compound  system  functional  remark  result
Y at the coincidence interface of Cu(111) with β-Si3N4(0001)  one solute atom per 0.50 nm², matched at 9:1 surface cells, rotated by 0°, Si3N4 strained by -0.3% and -0.3%  r²SCAN  not checked against measurements; an idealized interface, with no sites tried inside the Si3N4  E_seg,min (from a bulk Cu substitutional site, negative if bound) -2.43 eV
Mn at the Cu(111)/B1-TaN(111) CSL interface (Ta termination)  one solute atom per 0.72 nm², matched at 13:9 surface cells, rotated by 13.9°, TaN strained by -2.3% and -2.3%  RPBE  not checked against measurements; an idealized interface, with no sites tried inside the TaN; the partner has distorted  E_seg,min (from a bulk Cu substitutional site, negative if bound) -0.11 eV
Na segregant at the N-terminated Cu(111)/TiN(111) coincidence interface  one solute atom per 0.66 nm², matched at 4:3 surface cells, rotated by 30°, TiN strained by -2.4% and -2.4%  GGA-PBEsol  not checked against measurements; an idealized interface, with no sites tried inside the TiN; the two sides sheared, so it depends on the coverage  E_seg,min (from a bulk Cu substitutional site, negative if bound) -1.09 eV
Cr at the coincidence interface of Cu(111) with Si-terminated 3C-SiC(111)  substituting for Cu 0.8 Å from the interface plane, one solute atom per 0.72 nm², matched at 13:9 surface cells, rotated by 13.9°, SiC strained by -1.4% and -1.4%  r²SCAN  not checked against measurements; an idealized interface, with no sites tried inside the SiC  energy change on moving the solute from a substitutional site in bulk Cu to the segregation site -0.22 eV